{"compound": "protonation of adsorbed acac by NH3* to form Hacac* and NH2* on Ru(0001)", "system": "Hacac: acetylacetone (enol), acac: acetylacetonate", "method": "r²SCAN+rVV10//rev-vdW-DF2", "remark": "not checked against measurements", "ΔrE for separately adsorbed species [eV]": 0.44}
{"compound": "Mo(110) + (2×1)-O(3-fold hollow) at θ = 1/2", "system": "reaction BuSH → SBu* + H* (by S-H scission, on the surface's metal atoms; BuSH = butanethiol), lateral cell area: 1.12 nm²", "method": "optB88-vdW//r²SCAN+rVV10", "remark": "not checked against measurements", "ΔE, separated reactants → adsorbed products, annealed surface [eV]": -2.23}
{"compound": "decomposition of surface-bound SiBrCH3 to surface-bound CH3 and SiBr on silicon-terminated TaSi2(10-12)", "method": "rev-vdW-DF2", "remark": "not checked against measurements", "ΔrE for separately adsorbed species [eV]": -0.37}
{"compound": "a-SiO2 with an OH site density of 4.1 sites/nm²", "system": "reaction O-H* + Mo(NMe2)4 → O-Mo(NMe2)3* + HNMe2 (Mo(NMe2)4 = tetrakis(dimethylamido)molybdenum), lateral cell area: 1.45 nm²", "method": "r²SCAN+rVV10", "remark": "not checked against measurements; a structure isn't fully relaxed; one patch of a glass that a learned potential made; the slab has a lower form", "reaction energy from the separated reactants to the adsorbed products [eV]": -1.78, "E_des of the gaseous product [eV]": 0.58}
{"compound": "reaction Ni(tmeda)Cl* + Al(CH3)3Cl* → Ni(tmeda)(CH3)Cl* + Al(CH3)2Cl* on Al/Ni-terminated NiAl(110)", "system": "tmeda: tetramethylethylenediamine", "method": "optB88-vdW//rev-vdW-DF2", "remark": "this method puts whole depositions too far uphill; a bond is so stretched that an adsorbate may be little more than its pieces", "ΔrE for separately adsorbed species [eV]": 0.22}
{"compound": "dissociation of adsorbed C2 into 2 C adatoms on Ni(111)", "method": "r²SCAN+rVV10//rev-vdW-DF2", "remark": "not checked against measurements", "ΔrE for separately adsorbed species [eV]": 0.66}
{"compound": "CH3CH2C(O)CCHCHCH* → CH3CH2C(O)CCHCHC* + H* on Co(0001)", "method": "RPBE//rev-vdW-DF2", "remark": "not checked against measurements", "ΔrE for separately adsorbed species [eV]": -0.06}
{"compound": "amorphous hydrogenated silicon carbonitride (a-SiCN:H) containing 39 at.% hydrogen (Si36N22C28H54 model)", "system": "reaction Si-H + NH3 → Si-NH2 + H2 of one molecule with one Si-H bond, arithmetic mean across 3 typical bonds", "method": "r²SCAN+rVV10", "remark": "this method missed its lab check on reaction energies; the glass is a bond-switching model; at some sites it includes a lasting rearrangement of the glass", "energy change on reaction (starting from the free gas and the empty glass, by-product lost to the gas phase, negative if energetically favoured) [eV]": -0.42}
{"compound": "SiF2N(CH3)2_ads → SiFN(CH3)2_ads + F_ads on silicon-terminated tetragonal MoSi2(112)", "method": "rev-vdW-DF2", "remark": "not checked against measurements; the surface itself rearranges", "ΔrE for separately adsorbed species [eV]": 0.22}
{"compound": "a-Si3N4 surface bearing 4.3 NH2 groups and 4.3 NH groups per nm²", "system": "reaction [C2H2O2]H* + RuO4 → [C2H2O2]ORuO2(OH)* at a full inhibitor layer of acetic acid (bound by AcOH + NH2* → C2H3O2* + NH3; 4.3 per nm²), lateral cell area: 1.16 nm²", "method": "r²SCAN+rVV10", "remark": "not checked against measurements; its edge-sharing tetrahedra may be unusually reactive; one patch of a glass that a learned potential made; the slab has a lower form", "reaction energy from the separated reactants to the adsorbed products [eV]": -1.23}
{"compound": "decomposition HCHO* → HCO* + H* over Si-terminated PtSi(011), indexed with b < a < c", "method": "RPBE//rev-vdW-DF2", "remark": "not checked against measurements", "ΔrE for separately adsorbed species [eV]": 0.58}
{"compound": "H transfer from NH3* to hfac* to form Hhfac* and NH2* on the Rh(211) surface", "system": "Hhfac: hexafluoroacetylacetone (enol), hfac: hexafluoroacetylacetonate", "method": "rev-vdW-DF2", "remark": "not checked against measurements", "ΔrE for separately adsorbed species [eV]": -0.20}
{"compound": "bare bixbyite In2O3(111)", "system": "etch step HBr(g) → Br (on 3 In) + H (on 1 O) (HBr splitting its H-Br bond, starting over In and O), 1.78 nm² cell", "method": "RPBE//r²SCAN+rVV10", "remark": "not checked against measurements", "ΔE from the separated reactants to the product [eV]": -2.07}
{"compound": "the reaction HF* → F* + H* on Si/Ti-terminated C54-TiSi2(131) (axes a < b < c)", "method": "rev-vdW-DF2", "remark": "not checked against measurements", "ΔrE for separately adsorbed species [eV]": -1.43}
{"compound": "dissociation of adsorbed CH3CH2CH2CH into adsorbed CH3CH2CH2C and H on Ni/Si-terminated NiSi(010) (b < a < c setting)", "method": "rev-vdW-DF2", "remark": "not checked against measurements", "ΔrE for separately adsorbed species [eV]": 0.21}
{"compound": "clean Si(001)-2x1", "system": "reaction SiH3Cl(g) → SiH3* + Cl* (dissociative adsorption; the two halves go to facing atoms of two dimer rows) at whichever two nearby dimer atoms give the lowest path (bare Si and bare Si), 2.36 nm² slab cell", "method": "r²SCAN+rVV10", "remark": "not checked against measurements; a state with two lone dangling bonds may have a lower, spin-polarized form", "ΔE_rxn from the separated reactants to the product [eV]": -2.08}